Q: What does DFT-r2SCAN give for a neutral vacant Ge site in scandium germanide (Sc5Ge3) [P6_3/mcm, no. 193] (under germanium-rich conditions)?
A: The defect formation energy (no ionic relaxation) is 3.76 eV.